When N on O's site next to interstitial Cu in α-quartz SiO2 in P3221 (charge +1, spin 1/2, about C1 symmetry, nucleus: Cu with 1 N at 1.82 Å and 3 O at 1.93 to 2.31 Å, part of the defect and with the most spin) is calculated with DD-PBE0 on HSE06 geometries (remark: transition-metal guests' couplings missed their lab check; much of the isotropic part may be the PAW potential's error; the orbital term is left out, and may be large), the isotropic ⁶³Cu HFCC is 623 MHz.